Within r2SCAN+rVV10, bismuth indium telluride (BiInTe) (Pnma) is found to have a magnetic moment per atom of 0.00 Bohr magnetons per atom. Cd2HgSSe2 (Cmc21) was studied in HSE06+D3, where its magnetic moment per atom equals 0.00 Bohr magnetons per atom. GeMgRb2Te4 (I-42m) was studied in r2SCAN+rVV10, where its magnetic moment per atom equals 0.00 Bohr magnetons per atom. Within r2SCAN meta-GGA, hexagonal lithium iodate is found to have a magnetic moment per atom of 0.00 Bohr magnetons per atom. BrCaNd3O4Se2 (Amm2) was studied in r2SCAN+rVV10 (remark: 4f moments left out), where its magnetic moment per atom equals 0.00 Bohr magnetons per atom. the Mn-Fe compound Mn3Fe (Pmmm) was studied in r2SCAN meta-GGA, where its magnetic moment per atom equals 1.39 Bohr magnetons per atom. the Zr-Fe-Co compound Zr3FeCo8 (P-4m2) was studied in r2SCAN meta-GGA, where its magnetic moment per atom equals 1.06 Bohr magnetons per atom. Within r2SCAN+U, CuMnO6Te (Pc) is found to have a magnetic moment per atom of 0.22 Bohr magnetons per atom.